Computed values

At the rev-vdW-DF2 level, the band of the antisymmetric B-H stretch of BH3 bonded to Si (one mode per cell) at the reacting site after the step B2H6(g) → BH3* + BH3(g) (at two neighbouring top atoms (bare Si and bare Si)) on otherwise H-saturated Si(111) surface (1.2 nm² per periodic cell) (remark: the product may have lower forms) shows a vibrational frequency in the harmonic approximation of 2448 cm-1.
According to PBEsol ΔSCF on r2SCAN+rVV10 geometries, a surface O atom (bonded to 3 Hf; 3.2 Å below the adsorbate-free surface's top heavy atom) beside intact adsorbed AlMe2(OiPr) on fluorinated (-111) facet of m-HfO2 (θ_F = 18.3 nm⁻²) (adsorption density 0.76 nm⁻²) (remark: its lab check passed, but had no case like this; the surface is metastable, as it has a lower form; a bond of the surface opens) has an O 1s binding energy (referenced to the vacuum level of the adsorbate-free surface, calibrated to one measured line) of 537.61 eV and an O 1s CLS relative to the substrate component of -0.22 eV.